Crystal  Symmetry  Case  Method  Mean isomer shift against CaSnO3 or SnO2 [mm/s]
SrSn3Sb4  Pnma  119Sn nuclear gamma resonance (NGR) spectrum  r2SCAN+rVV10  2.56
Mg2Ir3PtSn4  P-4m2  119Sn Mössbauer spectrum  r2SCAN  1.50
La12InSn3  P4/mmm  119Sn nuclear gamma resonance (NGR) spectrum  r2SCAN  1.78
Ba2Pt2InSn3  Cm  119Sn nuclear gamma resonance (NGR) spectrum  r2SCAN  2.01
La12ScSn3  P4/mmm  119Sn nuclear gamma resonance (NGR) spectrum  r2SCAN  1.79
MgPt2Sn2  Pmmn  119Sn nuclear gamma resonance (NGR) spectrum  r2SCAN  1.73
Tb3Cu4Sn4  Immm  119Sn nuclear gamma resonance (NGR) spectrum  r2SCAN  1.68
Ba3Au4Sn4  Immm  119Sn nuclear gamma resonance (NGR) spectrum  r2SCAN  2.11
Li4Ni3Fe3Sn2O16  Cm  119Sn nuclear gamma resonance (NGR) spectrum  r2SCAN  0.23
Sr5Ca2Sn3N2  Cmmm  119Sn nuclear gamma resonance (NGR) spectrum  r2SCAN  1.97
Ba3Ru2Sn7  Cmmm  119Sn nuclear gamma resonance (NGR) spectrum  r2SCAN  2.22
La2Pt4Sn3Sb  P-4m2  119Sn nuclear gamma resonance (NGR) spectrum  r2SCAN  1.63
Ba2IrPtSn4  Amm2  119Sn nuclear gamma resonance (NGR) spectrum  r2SCAN  1.97
CoPd2Sn4  R-3m  119Sn nuclear gamma resonance (NGR) spectrum  r2SCAN  2.05
ScRh4Sn3  I4/mmm  119Sn nuclear gamma resonance (NGR) spectrum  r2SCAN  1.42
In12Sn3Sb  P4/mmm  119Sn nuclear gamma resonance (NGR) spectrum  r2SCAN  2.77